{"formula": "BaAg2F8", "sg": "I422, No. 97", "case": "neutral V_{Ag} center, supercell of 33 atoms", "xc": "DFT-r2SCAN", "avg. 1NN radial relaxation around the defect (+ outward, − inward) [angstrom]": -0.402, "largest displacement magnitude among host-lattice atoms [angstrom]": 0.444}
{"formula": "La2Pt3Zn4In", "sg": "P-4m2", "case": "neutral Zn-on-Pt antisite (8-fold site), 30-atom cell", "xc": "DFT-r2SCAN", "avg. 1NN radial relaxation around the defect (+ outward, − inward) [angstrom]": 0.028, "largest displacement magnitude among host-lattice atoms [angstrom]": 0.092}
{"formula": "LaPd2O4", "sg": "I41/a", "case": "neutral Pd vacancy, 28-atom cell", "xc": "DFT-r2SCAN", "avg. 1NN radial relaxation around the defect (+ outward, − inward) [angstrom]": 0.238, "largest displacement magnitude among host-lattice atoms [angstrom]": 0.347}
{"formula": "Ba3Ti2MoO9", "sg": "P-3m1, No. 164", "case": "neutral V_{Ti} center, supercell of 30 atoms", "xc": "DFT-r2SCAN", "avg. 1NN radial relaxation around the defect (+ outward, − inward) [angstrom]": 0.190, "largest displacement magnitude among host-lattice atoms [angstrom]": 0.251}
{"formula": "K2NaFeF6", "sg": "Fm-3m", "case": "neutral Na vacancy, 40-atom cell", "xc": "DFT-r2SCAN", "avg. 1NN radial relaxation around the defect (+ outward, − inward) [angstrom]": 0.074, "largest displacement magnitude among host-lattice atoms [angstrom]": 0.074}
{"formula": "SrLaIr4Ge4", "sg": "P4/mmm, No. 123", "case": "neutral Ir_{Ge} center (site 1 of 2), supercell of 30 atoms", "xc": "DFT-r2SCAN", "avg. 1NN radial relaxation around the defect (+ outward, − inward) [angstrom]": -0.010, "largest displacement magnitude among host-lattice atoms [angstrom]": 0.115}
{"formula": "Ba3CaRu2O9", "sg": "P63/mmc, No. 194", "case": "neutral Ca_{Ba} center (site 1 of 2), supercell of 30 atoms", "xc": "DFT-r2SCAN", "remark": "not the ground state", "avg. 1NN radial relaxation around the defect (+ outward, − inward) [angstrom]": -0.031, "largest displacement magnitude among host-lattice atoms [angstrom]": 0.554}
{"formula": "TiWN2", "sg": "P3m1, No. 156", "case": "neutral Ti_{W} center (site 1 of 2), supercell of 32 atoms", "xc": "DFT-r2SCAN", "avg. 1NN radial relaxation around the defect (+ outward, − inward) [angstrom]": 0.007, "largest displacement magnitude among host-lattice atoms [angstrom]": 0.066}
{"formula": "In4GaPAs4", "sg": "Cm, No. 8", "case": "neutral V_{In} center (site 3 of 4), supercell of 30 atoms", "xc": "DFT-r2SCAN", "avg. 1NN radial relaxation around the defect (+ outward, − inward) [angstrom]": -0.231, "largest displacement magnitude among host-lattice atoms [angstrom]": 0.380}
{"formula": "LaNi2O4", "sg": "I41/a, No. 88", "case": "neutral V_{La} center, supercell of 28 atoms", "xc": "DFT-r2SCAN", "avg. 1NN radial relaxation around the defect (+ outward, − inward) [angstrom]": 0.197, "largest displacement magnitude among host-lattice atoms [angstrom]": 0.274}
{"formula": "MoPt2", "sg": "Cmcm", "case": "neutral Pt vacancy, 36-atom cell", "xc": "DFT-r2SCAN", "avg. 1NN radial relaxation around the defect (+ outward, − inward) [angstrom]": -0.044, "largest displacement magnitude among host-lattice atoms [angstrom]": 0.100}
{"formula": "CoPdSi", "sg": "P4/nmm, No. 129", "case": "neutral V_{Si} center, supercell of 24 atoms", "xc": "DFT-r2SCAN", "avg. 1NN radial relaxation around the defect (+ outward, − inward) [angstrom]": -0.045, "largest displacement magnitude among host-lattice atoms [angstrom]": 0.139}
{"formula": "CsKSiH6", "sg": "F-43m", "case": "neutral Cs vacancy, 72-atom cell", "xc": "DFT-r2SCAN", "avg. 1NN radial relaxation around the defect (+ outward, − inward) [angstrom]": 0.007, "largest displacement magnitude among host-lattice atoms [angstrom]": 0.209}
{"formula": "Ca2MnRh3", "sg": "R-3m", "case": "neutral Mn-on-Rh antisite, 36-atom cell", "xc": "DFT-PBEsol", "avg. 1NN radial relaxation around the defect (+ outward, − inward) [angstrom]": 0.002, "largest displacement magnitude among host-lattice atoms [angstrom]": 0.119}
{"formula": "Mn2Pd9Al", "sg": "P4/mmm, No. 123", "case": "neutral V_{Pd} center (site 2 of 4), supercell of 48 atoms", "xc": "DFT-PBEsol", "avg. 1NN radial relaxation around the defect (+ outward, − inward) [angstrom]": -0.048, "largest displacement magnitude among host-lattice atoms [angstrom]": 0.072}
{"formula": "K2AuAsS4", "sg": "P21/m, No. 11", "case": "neutral V_{As} center, supercell of 32 atoms", "xc": "DFT-r2SCAN", "avg. 1NN radial relaxation around the defect (+ outward, − inward) [angstrom]": -0.586, "largest displacement magnitude among host-lattice atoms [angstrom]": 2.012}